Crystal	Space group	Method	Result
NaLiO	P4/nmm, No. 129	r2SCANh	calculated least direct gap 5.11 eV; density 2.59 g/cm³; energy above competing phases 7 meV/atom
Fr2Rb2V3F10	I4/mmm, No. 139	r2SCAN+U	energy of formation -3.02 eV per atom
IrSn	P213, No. 198	DFT-r2SCAN	net moment 0.00 μB per atom
GdPt9	R-3m, No. 166	DFT-PBE	volume 17.4 Å³ per atom